compound & symmetry & case & theory & remark & lattice thermal conductivity at 200 K [W/(m K)] & lattice thermal conductivity at 400 K [W/(m K)] & lattice thermal conductivity at 600 K [W/(m K)] \\
\hline
aluminum nitride & - & hydrogen atom occupying a nitrogen lattice site, charge +2, no free-carrier scattering, 1e20 defects/cm³, averaged over directions & r2SCAN + T-matrix and Boltzmann transport & this method missed its lab check on dopants that give free carriers; the defect's scattering is probably a little low & 260 & 124 & 86.2 \\
MgO & Fm-3m & Er on Mg's site, charge +1, no free-carrier scattering, 1e20 defects/cm³ & PBEsol (partly with r2SCAN force constants) + T-matrix and Boltzmann transport & the same calculation in r2SCAN missed its lab check on dopants that give free carriers; the defect's scattering is probably a little low & 49.2 & 28.8 & 19.6 \\
4H-silicon carbide & P6$_{3}$mc & boron atom occupying a carbon lattice site, 4H polytype, quasi-cubic (k) C site, neutral, 1 unpaired electron, 1e20 defects/cm³, averaged over directions & r2SCAN + T-matrix and Boltzmann transport & this method missed its lab check; leaves out scattering by the defect's spin or reorientation; rough, as its electronic state depends on the k-points; the force constants are rough & 351 & 156 & 105 \\
cubic boron phosphide & - & oxygen atom occupying a phosphorus lattice site, charge +1, no free-carrier scattering, 1e20 defects/cm³ & PBEsol (partly with r2SCAN force constants) + T-matrix and Boltzmann transport & the same calculation in r2SCAN missed its lab check on dopants that give free carriers & 327 & 157 & 111 \\
silicon & - & interstitial molybdenum atom, neutral, 1e20 defects/cm³ & HSE06 (partly with r2SCAN force constants) + T-matrix and Boltzmann transport & the same calculation in r2SCAN missed its lab check; from a small supercell, whose images affect the defect strongly & 102 & 57.5 & 41.7 \\
cassiterite (tin dioxide) & - & lithium atom occupying a tin lattice site, charge -3, no free-carrier scattering, 1e20 defects/cm³, averaged over directions & r2SCAN + T-matrix and Boltzmann transport & this method missed its lab check on dopants that give free carriers; the defect's scattering is probably a little low & 43.0 & 23.6 & 16.5 \\
zinc blende aluminum phosphide & - & chlorine atom occupying a phosphorus lattice site, charge +2, no free-carrier scattering, 1e20 defects/cm³ & r2SCAN + T-matrix and Boltzmann transport & this method missed its lab check on dopants that give free carriers; the defect's scattering is probably a little low & 72.1 & 40.5 & 28.3 \\
wurtzite BeO & P63mc & B on Be's site, charge -1, B relaxed off the site, no free-carrier scattering, 1e20 defects/cm³, averaged over directions & r2SCAN + T-matrix and Boltzmann transport & this method missed its lab check on dopants that give free carriers; the defect's scattering is probably a little low & 174 & 113 & 84.0 \\
β-silicon nitride & P6$_{3}$/m & germanium atom occupying a silicon lattice site, charge -2, Ge relaxed off the site, like an interstitial beside a vacancy, no free-carrier scattering, 1e20 defects/cm³, averaged over directions & HSE06 (partly with r2SCAN force constants) + T-matrix and Boltzmann transport & the same calculation in r2SCAN missed its lab check on dopants that give free carriers; the defect's scattering is probably a little low; may not be converged in the phonon mesh; this method makes the pure crystal's conductivity far too high & 112 & 62.6 & 45.6 \\
bixbyite indium(III) oxide & Ia$\bar{3}$ & interstitial aluminum atom, charge +3, no free-carrier scattering, 1e20 defects/cm³ & r2SCAN + T-matrix and Boltzmann transport & this method missed its lab check on dopants that give free carriers; the defect's scattering is probably a little low & 12.7 & 7.03 & 5.12 \\
zinc-blende InP & F-43m & N on P's site, neutral, 1e20 defects/cm³ & r2SCAN + T-matrix and Boltzmann transport & this method missed its lab check & 61.0 & 30.7 & 19.3 \\
α-Al2O3 & R-3c & W on Al's site, neutral, 3 unpaired electrons, 1e20 defects/cm³, averaged over directions & HSE06 (partly with r2SCAN force constants) + T-matrix and Boltzmann transport & the same calculation in r2SCAN missed its lab check; leaves out scattering by the defect's spin or reorientation; may not be converged in the phonon mesh & 37.3 & 19.0 & 13.3 \\
diamond (carbon) & - & substitutional indium, charge +1, 2 unpaired electrons, no free-carrier scattering, 1e20 defects/cm³ & HSE06 (partly with r2SCAN force constants) + T-matrix and Boltzmann transport & the same calculation in r2SCAN missed its lab check on dopants that give free carriers; leaves out scattering by the defect's spin or reorientation; rough, as its spin state depends on the k-points & 557 & 376 & 358 \\
gallium arsenide & - & strontium atom occupying a gallium lattice site, charge -1, Sr relaxed off the site, no free-carrier scattering, 1e20 defects/cm³ & HSE06 (partly with r2SCAN force constants) + T-matrix and Boltzmann transport & the same calculation in r2SCAN missed its lab check on dopants that give free carriers; the defect's scattering is probably a little low; from a small supercell, whose images affect the defect strongly & 23.3 & 14.7 & 10.8 \\
α-gallium(III) oxide & R$\bar{3}$c & carbon atom occupying a gallium lattice site, charge +1, C relaxed off the site, no free-carrier scattering, 1e20 defects/cm³, averaged over directions & HSE06 (partly with r2SCAN force constants) + T-matrix and Boltzmann transport & the same calculation in r2SCAN missed its lab check on dopants that give free carriers; the defect's scattering is probably a little low & 17.8 & 9.07 & 6.28 \\